Ca2Pt2Hg (space group Immm), on the lattice of Ca2Pt2Zn by PET-OMat-S (machine-learned potential) → incompressibility 106 GPa
NiAg8 (space group I4/mmm) by EAM (force field) → incompressibility 112 GPa
TiMoN2 (space group P63/mmc) by PET-OMat-S (machine-learned potential) → incompressibility 310 GPa
K2TeI6 (space group R-3) by HSE06+D3 → incompressibility 9 GPa
InV4Cu3O12 (space group Im-3) by DFT (PBEsol) → incompressibility 229 GPa
HfAlScMgO6 (space group No. 146) by MACE-MPA-0 (machine-learned potential) → incompressibility 167 GPa
Ag3Zn8 (space group C2/m) by DFT (PBEsol) → incompressibility 104 GPa
ZnCuPt2 (space group No. 139) by DFT (PBEsol) → incompressibility 214 GPa
GaNb4C3 (space group No. 194) by PET-MAD-S 1.6 (machine-learned potential) → incompressibility 198 GPa
Sc3Ga2N5 (space group I-4m2) by SevenNet-l3i5 (machine-learned potential) → incompressibility 156 GPa
HfZnO3 (space group No. 148) by MACE-MPA-0 (machine-learned potential) → incompressibility 153 GPa
Al8Pb (space group I4/mmm) by hybrid DFT (HSE06) → incompressibility 66 GPa
SnBrI (space group Pnma) by r2SCAN+rVV10 → incompressibility 15 GPa
RbCsBr2I4 (space group No. 166) by DFT (PBEsol) → incompressibility 9 GPa
PbHfZn2O6 (space group No. 146) by SevenNet-0 (machine-learned potential) → incompressibility 141 GPa
Cu3K2RbSb2 (space group No. 166) by DFT (PBEsol) → incompressibility 22 GPa
Mg2MnPN4 (space group Fmm2) by DFT (PBEsol) → incompressibility 164 GPa
CaSrNI (space group No. 186) by PET-OMat-S (machine-learned potential) → incompressibility 45 GPa
SnGa2MgN4 (space group No. 25) by PET-OMAD-S (machine-learned potential) → incompressibility 145 GPa
Al2InSb3 (space group No. 44) by DFT (r2SCAN) → incompressibility 52 GPa
Au3NbS3Se (space group R3m), on the lattice of Ag3NbS3Se by DFT (r2SCAN) → incompressibility 27 GPa
MoNa2F6 (space group No. 162) by PET-OMat-S (machine-learned potential) → incompressibility 43 GPa
Pb3MgS4 (space group No. 12) by PET-OMat-S (machine-learned potential) → incompressibility 49 GPa
Bi2Ag2CaLi2 (space group No. 166) by PET-OMAD-S (machine-learned potential) → incompressibility 40 GPa